* Sc2H2FBr3 in No. 156: HISS calculated bandgap energy 4.47 eV
* InGa2N3 in I-4m2: DFT-PBEsol cell parameter a 3.282 Å, c-axis length 14.08 Å, density 6.488 g cm⁻³, mean nearest-neighbour (NN) spacing 1.990 Å
* GaMnHf in No. 107: DFT (r2SCAN) ΔHf -0.11 eV per atom
* NbZr2Te2 in No. 139: vdW-DF2 lowest zone-center optical phonon frequency (negative if imaginary) 43.62 cm-1